First-principles data

| Compound | Space group | System | Theory | Volume [Å³ per atom] |
|---|---|---|---|---|
| TiBi | P63/mmc | started as P63/mmc | OFR2 | 23.0 |
| Pd3Ge | P63/mmc | - | DFT (PBEsol) | 14.5 |